First-principles data

[RPBE//rev-vdW-DF2] dissociation of adsorbed CH2C(O)CHN(CH2)CH2O into adsorbed CH2N(CH2)CHC(CH2)O and O on Cu(111) (remark: not checked against measurements): reaction energy at infinite separation of the adsorbed species = 0.57 eV
[scalar-relativistic r²SCAN] single gas-phase pair of neutral Ga and Xe atoms, in the lowest electronic state located: energy spacing of the two most stable electronic configurations identified at an interatomic distance of 0.3 Å = 0.51 eV, energy spacing of the two most stable electronic configurations identified at an interatomic distance of 0.5 Å = 0.92 eV, energy spacing of the two most stable electronic configurations identified at an interatomic distance of 0.6 Å = 0.03 eV, energy spacing of the two most stable electronic configurations identified at an interatomic distance of 0.7 Å = 0.02 eV, energy spacing of the two most stable electronic configurations identified at an interatomic distance of 0.8 Å = 0.29 eV, energy spacing of the two most stable electronic configurations identified at an interatomic distance of 0.9 Å = 0.72 eV
[HSE06 on r²SCAN geometries] amorphous form of InGaZnO4, In atom (neighbours O at 2.11, 2.12, 2.17, 2.18, 2.24 and 2.51 Å; nearest metal Ga at 3.08 Å; 5.15 Å from the defect) at an O vacancy holding one H (charge 0; as H on metal; the missing O was bonded to 2 Ga and 1 Zn; nearest metals Zn at 1.8 Å, Ga at 1.9 Å, Ga at 1.9 Å, Zn at 3.2 Å and In at 3.3 Å) (remark: not checked against measurements; a learned potential made the glass; it may ionize in a larger cell; this method's Ga and In couplings were 30 to 70% too small in two measured radicals; the isotropic part lacks core polarization; this form is never the stable one in HSE06): isotropic hyperfine constant A_iso of ¹¹⁵In = 207 MHz, ¹¹⁵In hyperfine coupling tensor principal component (smallest in magnitude) = 203 MHz, second-strongest principal hyperfine coupling to the indium-115 nucleus = 203 MHz, principal value of A(¹¹⁵In) with the largest magnitude = 216 MHz
[PBE0-D3(BJ)/SMD//B3LYP-D4] Si-H scission by OH⁻ (aq., SiH2(GeH3)-H cluster for SiGe), 1 M etchant, 3 more waters treated explicitly, associative channel (remark: this method missed its lab check): ΔG of the reactant complex vs. separated reactants (25 °C) = 29.6 kJ/mol, ΔG‡(TS1) vs. separated reactants (Si–O formation, 25 °C) = 55.6 kJ/mol, free energy of intermediate 1 (adduct) at 25 °C with respect to the separated reactants = 25.9 kJ/mol, ΔG of TS2 vs. separated reactants (Si–H cleavage, 25 °C) = 66.3 kJ/mol, Gibbs free energy of the second intermediate (bond cleaved, new group on the central atom) relative to the separated reactants at 25 °C = 51.5 kJ/mol, free energy of the product complex with respect to the isolated reactants at 25 °C = -53.2 kJ/mol
[r²SCAN ΔSCF on r²SCAN+rVV10 geometries] amorphous Al2O3 with 7.2 OH per nm², C atom (bonded to 2 H, C and N; one of 2 alike) of intact adsorbed trimethyl(pyrrolidino)silane, coverage 0.90 per nm² (remark: its lab check passed, but had no case like this; one small patch, and a learned potential made the glass; the surface is metastable, as it has a lower form; a bond of the surface opens): C 1s core-electron binding energy (CEBE) from the adsorbate-free substrate's vacuum level on a scale anchored to one measured line = 291.11 eV
[a collision-limit estimate on PBE0-D3(BJ)] the gas-phase reaction InF → In + F (remark: not checked against measurements; spin-orbit coupling is treated only roughly): log10 of the upper-bound first-order rate constant (s⁻¹) in the high-pressure limit at 200 °C = -41.0, log10 of the upper-bound first-order rate constant (s⁻¹) in the high-pressure limit at 300 °C = -31.2, log10 of the upper-bound first-order rate constant (s⁻¹) in the high-pressure limit at 400 °C = -24.3
[optB88-vdW//rev-vdW-DF2] IrCl(CO)2(ads) → Ir(CO)2(ads) + Cl(ads) on Si-terminated IrSi(011) (axes b < a < c) (remark: this method puts whole depositions too far uphill): reaction energy at infinite separation of the adsorbed species = -0.77 eV
[HSE06] zinc-blende SiGe, (V_Ge + F_i) complex, an ordered alloy, charge -1, spin 1, about Cs symmetry, nucleus: Si with 4 Ge at 2.40 to 2.42 Å, 2.42 Å from the atom with the most spin, mean of 2 alike, the higher in isotropic coupling's size of 2 such (remark: the isotropic part lacks core polarization): ²⁹Si A-tensor principal component of least magnitude = -9.72 MHz, ²⁹Si A-tensor principal component of second-largest magnitude = -10.7 MHz, largest-magnitude principal value of the ²⁹Si hyperfine tensor = -18.2 MHz
[HSE06] O vacancy–F complex near the amorphous Al2O3/bixbyite In2O3(001) interface, a-Al2O3 side of interface 1, d = 5.2 Å (remark: one site in one model; a nearby site is lower; a lower state of another sort isn't counted; a lower structure may be missing; includes a wider rearrangement of the stack; not checked against measurements): binding energy EB of F (free-atom reference, εF = E_VBM of cubic bixbyite In2O3, positive for exothermic binding) = 4.87 eV, binding energy relative to an isolated F atom with the Fermi level at midgap of bixbyite In2O3 (positive = bound) = 6.17 eV
[r²SCAN] Si3N4 (No. 176), β-Si3N4 structure, uniaxial compression along [10-10], all other stress components relaxed: true stress in compression at 12% strain = 31.5 GPa, true stress in compression at 13% strain = 31.0 GPa, true stress in compression at 14% strain = 26.7 GPa
[r²SCAN] alpha-Ga2O3 (R-3c), P on O's site: unpaired electron number in the q = +7 state = 0.0, unpaired electron number in the q = +5 state = 0.0, unpaired electron number in the q = +4 state = 1, unpaired electron number in the q = +3 state = 0.0, unpaired electron number in the q = +1 state = 0.0, unpaired electron number in the q = -1 state = 0.0
[RPBE//rev-vdW-DF2] AlCl3* on Ir(111) (remark: the same calculation in rev-vdW-DF2 missed its lab check): adsorption energy E_ads (negative = bound) = -0.84 eV, E_form (ref. Al(s), HCl(g), H2(g)) = -3.73 eV
[r²SCAN (VASP)] SiC (P63mc), Sn on Si's site at the double Shockley stacking fault (6,2) on (0001), 4H polytype, Zhdanov numbers counted towards the Si face, charge 0: Q_Bader(Sn), site nearest the fault plane = 1.5 e, minimum Sn–C separation for the site nearest the fault plane = 2.086 Å, off-center displacement of Sn at the site closest to the fault plane = 0.00 Å, Bader charge of Sn far from the fault = 1.5 e, minimum Sn–C distance far from the fault plane = 2.088 Å, off-center displacement of Sn far from the fault = 0.01 Å
[HSE06 ΔSCF on r²SCAN geometries] α-quartz SiO2 (No. 154), O_i center, charge 0, atom: Si with 4 O at 1.61 to 1.62 Å, 4.3 Å from the defect (remark: such values missed their lab check; the frozen core may make Si's shifts 10 to 20% too large): Si 2p core-electron binding energy shift (ΔCEBE) relative to the pristine lattice = 0.10 eV
[CCSD(T)//ωB97X-D3(BJ)] the gas-phase dissociative electron attachment e⁻ + PH2(NHMe) → PH2 + NHMe⁻ (remark: not checked against measurements): 0 K thermochemical threshold energy = 2.59 eV
[LC-ωPBE-D3(BJ)/SMD//B3LYP-D4] aqueous cleavage of the Si-O bond of SiF2-O in the ring SiF2O(SiH2O)4 (a cluster model of SiO2) by F⁻, 1 M etchant, 3 more waters treated explicitly, associative channel (remark: this method missed its lab check): free energy of the product complex with respect to the isolated reactants at 25 °C = 0.6 kJ/mol
[CCSD(T)//ωB97X-D3(BJ)] gaseous LiH, name: lithium hydride (remark: not checked against measurements; more diffuse functions might bind the anion more): vertical detachment energy (VDE) of the anion = 0.33 eV
[rev-vdW-DF2] breakdown of CH3N(CH3)CH2CHCH2 already adsorbed on Al-terminated θ-CuAl2(001) into co-products N(CH3)2* and CH2CHCH2*: TS C···N distance (bond cleavage) = 2.16 Å, transition-state imaginary-mode wavenumber with immobile slab atoms, sign dropped = 287 cm⁻¹, q_ads(TS), net Bader charge = -1.56 e, ZPE correction to Ea,fwd = -0.11 eV
[r²SCAN ΔSCF on r²SCAN+rVV10 geometries] Mo(110) surface with a 1/2 ML (2×1) oxygen overlayer in threefold sites, B atom (bonded to 4 H and B; 2.5 Å above the adsorbate-free surface's top heavy atom) of intact adsorbed B2H6, surface coverage 0.89 nm⁻² (remark: not checked against measurements; at best metastable, as a reacted form is lower): work-function-corrected B 1s BE shift (adsorbate-free surface Φ added) relative to B bonded to 4 H and B in gas-phase B2H6 = -1.82 eV, initial-state (IS) contribution to the B 1s core-electron binding energy (CEBE) shift from B coordinated by 4 H and one B in gaseous B2H6, corrected by adding the adsorbate-free substrate's work function = 0.91 eV, ΔBE_final-state(B 1s) relative to B bonded to 4 H and B in B2H6(g) after adding Φ of the adsorbate-free surface = -2.73 eV
[transition-state theory on rev-vdW-DF2//r²SCAN+rVV10] bare W(110), reaction HfCp(NMe2)3 → C11H22HfN3* + H* (by C-H scission; HfCp(NMe2)3 = (cyclopentadienyl)tris(dimethylamido)hafnium) at a full inhibitor layer of CF3COOH (bound by CF3COOH → C2OF3* + O* + ½ H2; 3.4 per nm²), 1.48 nm² cell, gas at 10 Pa (remark: not checked against measurements; a product has no bond to the surface, and might desorb; assumes that the H is carried off; the adsorbed precursor is ionized, so this holds only at about one per cell; with estimated vibrations): base-10 logarithm of the per-site net rate in s⁻¹ at 150 °C, assuming no competing reactions = 4.1, base-10 logarithm of the per-site net rate in s⁻¹ at 250 °C, assuming no competing reactions = 4.1, base-10 logarithm of the per-site net rate in s⁻¹ at 350 °C, assuming no competing reactions = 3.3
[transition-state theory on RPBE//r²SCAN+rVV10] Ge(111), with one H on each top Ge atom, etch step (*Ge)3Ge(OH) + HF(g) → (*Ge)2GeF(OH) + *GeH (HF breaking the Ge-Ge back bond), 1.25 nm² cell (remark: r2SCAN+rVV10 missed its lab check on barriers; a structure isn't fully relaxed): log10(r/s⁻¹) for barrier crossing per vacant site from the gas at 1 Torr and 25 °C = -28.7, log10(r/s⁻¹) for barrier crossing per vacant site from the gas at 1 Torr and 250 °C = -15.1, log10(r/s⁻¹) for barrier crossing per vacant site from the gas at 1 Torr and 600 °C = -7.7
[r²SCAN + spin-orbit coupling + Boltzmann transport with a constant mean free path] Heusler Ni2ZrGa (No. 225), r2SCAN-relaxed structure (remark: not checked against measurements; the lattice has imaginary phonons at 295 K in one or more functionals): orbital MR (B ⊥ I, Bλ = 100 T nm, three-axis average) = 1.3 %, orbital MR (B ⊥ I, Bλ = 1000 T nm, three-axis average) = 40 %, orbital magnetoresistance with field parallel to current (average of three axes, B times mean free path = 100 T nm) = 0.92 %, orbital magnetoresistance with field parallel to current (average of three axes, B times mean free path = 1000 T nm) = 16 %
[HSE06 on r²SCAN geometries] amorphous ternary oxide containing indium and zinc in a mole ratio of 1 to 5, Zn atom (neighbours O at 1.93, 1.94, 2.00 and 2.05 Å; nearest metal Zn at 2.85 Å; 2.49 Å from the defect) at interstitial H (charge +1; as a hydroxyl; nearest metals Zn at 2.5 Å, Zn at 2.5 Å, Zn at 2.6 Å, Zn at 2.7 Å and Zn at 2.8 Å) (remark: such values missed their lab check; a learned potential made the glass; includes a lasting rearrangement of the glass; the sign means little, as η is near 1): QCC C_Q for Zn-67 = 14.7 MHz, asymmetry ηQ of the quadrupole coupling tensor = 0.94
[r²SCAN on r²SCAN+rVV10 geometries] silicon-rich hydrogenated amorphous silicon nitride (SiN:H) with 13% H (modelled as Si52N56H16), reaction Si-N + H2 → Si-H + H-N of one molecule with one Si-N bond, at one 1.85 Å bond picked for a low transition state, with the attacked Si bonded to 4 N, and the leaving N to 3 Si at angles of 110° and 131° to the bond (remark: the same calculation in r2SCAN+rVV10 missed its lab check on reaction energies; the glass is a bond-switching model): ΔrE relative to the infinitely separated molecule and glass, negative if exoergic = -0.35 eV
[r²SCAN with HSE06 band edges] GaAs, Pd_i center, dopant-favourable growth limit, μ_Pd − μ_Pd(elemental) = -0.62 eV (remark: a lower state may be missing; the defect may not keep this charge in a larger cell; not checked against measurements): charge-state +3 formation energy (EF at the VB maximum) = 2.69 eV, charge-state +2 formation energy (EF at the VB maximum) = 2.08 eV, charge-state +1 formation energy (EF at the VB maximum) = 1.97 eV
[RPBE + Boltzmann transport] NiAs-type CuSn (No. 194) (remark: the same calculation in r2SCAN missed its lab check): ρph along the a axis at 295 K = 6.40 micro-ohm cm, ρc(295 K), phonon-limited = 8.70 micro-ohm cm, ρph,avg at 295 K (average over directions) = 7.02 micro-ohm cm
[rev-vdW-DF2] CH3OH on Si-terminated Mo3Si(110): ΔE_ZPE upon adsorption = 0.06 eV, net Bader charge of the adsorbate = 0.00 e, adsorption-induced work function change at a coverage of one adsorbate per 1.35 nm² = -0.51 eV, highest harmonic wavenumber of the adsorbate = 3562 cm⁻¹
[r²SCAN] monoclinic HfO2, (Nb_Hf + Si_Hf) complex, charge +1, C1 symmetry, local vibrational mode: the highest of 2, mainly a stretch of O-Si: fractional contribution to the kinetic energy of the mode from one oxygen atom located 1.64 Å from the defect silicon = 0.73, fraction of the mode's kinetic energy localized on the defect's Si atom = 0.18, fractional contribution to the kinetic energy of the mode from one oxygen atom located 1.72 Å from the defect silicon = 0.04
[LC-ωPBE-D3(BJ)/SMD//B3LYP-D4] the aqueous cleavage of the Ge-Si bond of Ge(OSiH3)(SiH3)2-SiH3 (a cluster model of SiGe under its native oxide) by HF2⁻, 3 further explicit waters, etchant at 1 mol/L, associative path (remark: this method missed its lab check; the change with temperature is unreliable; ωB97M-V's barriers for Ge and SiGe are far above those from measured etch rates): log10 k (Eyring, per bond, k in s⁻¹, 80 °C, 1 M etchant) = -13.1
[PBE0-D3(BJ)] the gas-phase reaction La(iPrCp)3 + NH3 → La(iPrCp)2(NH2) + iPrCpH (remark: not checked against measurements; the saddle lies below the separated products; the barrier from the reactants' complex may be much higher): one-step barrier height in enthalpy at 298 K with respect to the free reactants = 84.5 kJ/mol, ΔS^‡ of the elementary step at 298 K and 1 bar, vs. separated reactants = -149 J/(mol K)
[r²SCAN-D4//ωB97X-D3(BJ)] the gas-phase dissociative ionization e⁻ + TaS2 → TaS + S⁺ + 2 e⁻ (remark: not checked against measurements; a ground state's spin is unsure): 0 K thermochemical threshold energy = 16.09 eV
[scalar-relativistic ωB97M-V] single gas-phase pair of neutral Xe and Tl atoms, zero of energy at infinitely separated atoms, lowest electronic state obtained (remark: not checked against measurements): potential energy of interaction with the atoms 0.9 Å apart = 600.8 eV, potential energy of interaction with the atoms 1 Å apart = 383.5 eV, potential energy of interaction with the atoms 1.1 Å apart = 248.0 eV